DFT results

Br2 Ge1 I2 Sn1 (R3m), +2.4% strain applied along the [1-100] axis; rev-vdW-DF2; mean transverse strain -0.698 %